First-principles data

Formula	Space group	Theory	Plasma frequency [eV]	Rms Fermi velocity [×10⁵ m/s]	Resistivity times mean free path [×10⁻¹⁶ Ω m²]	Lowest plasma frequency [eV]	Highest plasma frequency [eV]	Resistivity times mean free path along best axis [×10⁻¹⁶ Ω m²]
CaPd	Cmcm	DFT (r2SCAN)	3.07	5.29	31.7	2.62	3.57	24.5
Ca3CuZn8	R3m	DFT (r2SCAN)	4.63	6.19	15.1	4.60	4.68	15.1
Sc2MgTiC	P4/mmm	DFT (r2SCAN)	1.83	2.01	32.0	1.60	2.21	21.8
Zr6AlSn	P-6m2	DFT (r2SCAN)	2.72	3.26	23.5	2.15	3.60	13.2
CoPdSe4	P21/c	DFT (r2SCAN)	2.68	3.42	26.0	2.49	2.85	23.2
LaRhGa	Pnma	DFT (r2SCAN)	2.70	3.40	24.2	2.49	3.03	20.0
YSc2Au4In	R-3m	DFT (r2SCAN)	3.17	4.11	21.9	3.09	3.31	20.4
Ni3AlGe	P-1	DFT (r2SCAN)	3.71	4.43	17.1	2.85	4.30	13.7